Computed values

DFT (PBEsol) run on Bi2VSbO8 (I-4) (remark: doubtful: the cell and its end members may not have kept one structure) finished: energy of mixing from BiVO4 and BiSbO4 in the I41/a structure = 15.2 meV/atom